Calculated properties

* Ga2ZnPt2NiZr3 (Amm2): r²SCAN electronic density of states at the Fermi level N(EF) 0.38 per eV per atom